Compound	Space group	System	Functional	Remark	Result
gas-phase DEA pathway of AlCl(SH) with AlCl⁻ as the ionic fragment and SH as the neutral fragment	-	-	PBE0-D3(BJ)//ωB97X-D3(BJ)	not checked against measurements	thermochemical onset at 0 K 1.87 eV
thermal ALD of PtSi on Si-terminated PtSi(011) (axes b < a < c) from Pt(CH3)3Cp, then SiH4	-	doses: 10 Pa for 2 s then 100 Pa for 10 s, with 5 s purges	a mean-field microkinetic model on rev-vdW-DF2 (worse than guessing on published processes)	this model missed its lab check; the model has no sink for the precursor's carbon, so any that stays limits growth; saturation is unsure, as dense layers rebuild the surface; no growth of PtSi, with solid C favoured; that may be false, as this functional puts deposition too far uphill	net growth per cycle (GPC) of Pt at 200 °C 0.00 atoms/nm²; net growth per cycle (GPC) of Si at 200 °C 0.00 atoms/nm²
gaseous Ga(NH3)	-	name: amminegallium	ωB97M-V without VV10//ωB97X-D3(BJ)	-	magnitude of the dipole moment 4.00 D
P(O)H + H⁺ + 2e⁻ channel in the electron ionization of gas-phase P(O)H2	-	-	ωB97M-V//ωB97X-D3(BJ)	not checked against measurements	thermochemical onset at 0 K 15.44 eV
gaseous NbCl5(PH3)⁻	-	doublet, anion of: pentachloro(phosphine)niobium	ωB97X-D3(BJ)	-	zero-point vibrational energy 0.924 eV
MgO	Fm-3m	S on O's site, neutral, 1e20 defects/cm³, 300 K, relaxation-time approximation	PBEsol (partly with r²SCAN force constants) + T-matrix and Boltzmann transport	the same calculation in r2SCAN missed its lab check	upper cutoff frequency for 50% of the cumulative phonon thermal conductivity 5.4 THz; phonon mean free path at 50% cumulative thermal conductivity 37 nm
amorphous SiO2 of low density	-	one CO molecule, at one cell's lowest site, centred 3.34 Å from the nearest atom of the undisturbed glass, closest contact C to O 3.10 Å, at rest	r²SCAN+rVV10	the glass is a bond-switching model	Bader charge q_mol of the molecule 0.00 e; bond distance within the molecule 1.135 angstrom; maximum displacement d_max of any glass atom 0.12 angstrom; strain energy E_strain of the host glass 0.00 eV
vacuum-separated Hf0.5Zr0.5O2 (111) slab containing 5 cation planes and constructed from the non-centrosymmetric orthorhombic structure (space group Pca2_1)	-	polar axis c, Hf and Zr in alternate planes, with 3 NH3 taken up on each face per 45 Å² cell	r²SCAN+rVV10	not checked against measurements	polar displacement at the film center normalized to the bulk value (along the bulk polar direction) 83 %; abs. IP polar displacement, cations vs. anions, film center 0.239 angstrom; surface-normal component of the polar displacement at mid-thickness (cations vs. anions, toward the positive face) 0.071 angstrom